DFT results

At the DFT (r2SCAN) level, interstitial Si in 4H-SiC in P63mc (4H polytype, charge -2, C1 symmetry, local vibrational mode: the 3rd highest of 4 found about its light atoms, in a phonon gap) (remark: its lab check passed, but had no case like this; further local modes may be missing) shows an isotopic shift Δν in the harmonic approximation (³⁰Si relative to ²⁸Si at the Si atom of the defect) of -2.7 cm⁻¹ and a Δν_harm (¹²C→¹³C, one C at 1.82 Å from defect Si) of -9.7 cm⁻¹. At the DFT (r2SCAN) level, S replacing O adjacent to C replacing O in baddeleyite-type hafnium oxide (charge +4, at a 3-fold site of O, C1 symmetry, local vibrational mode: the 3rd highest of 3) (remark: its lab check passed, but had no case like this; may lie within the host's longitudinal optical band) shows a harmonic isotope shift ν(¹³C) − ν(¹²C) for substitution of the defect C atom of -3.8 cm⁻¹. At the DFT (r2SCAN) level, Cl in an interstitial position adjacent to a substitutional Bi atom in silicon (Si) (charge 0, C1 but nearly Cs symmetry, local vibrational mode: the only one, mostly of atoms other than the defect's Cl) (remark: may depend on the cell's size and k-points) shows an isotope shift of the harmonic wavenumber (³⁷Cl in place of ³⁵Cl at the defect's Cl) of -1.2 cm-1.